The etch step (*Si)(*SiH)2Si(OH) + H2O(g) + H2O(g) → (*SiH)2Si(OH)2 + *SiH + H2O(g) (H2O breaking the Si-Si back bond, with a second H2O as the proton's relay) on Si(110), with one H on each top Si atom (1.25 nm² cell) was studied in r2SCAN+rVV10, where its zero-point contribution to the activation barrier measured from the adsorbed reactant equals -0.06 eV, its zero-point energy correction to the TS energy with respect to the isolated reactants equals 0.13 eV, its zero-point energy correction to the co-adsorption energy of the two reactant molecules equals 0.18 eV and its ZPVE term in ΔEr (sep. reactants → sep. products) equals -0.01 eV. The reaction O-H* + (O)2HfCl2* → (O)3HfCl* + HCl (later ligand exchange; following O-H* + HfCl4 → O-HfCl3* + HCl and then O-H* + O-HfCl3* → (O)2HfCl2* + HCl; the grafted Hf is bonded to two O and one OH of the surface) on amorphous SiO2 with 4.1 OH per nm² (1.45 nm² cell) was studied in r2SCAN+rVV10 (remark: one patch of a glass that a learned potential made), where its zero-point correction to the activation barrier equals -0.12 eV and its zero-point correction to ΔE_rxn, to the separated products equals -0.15 eV.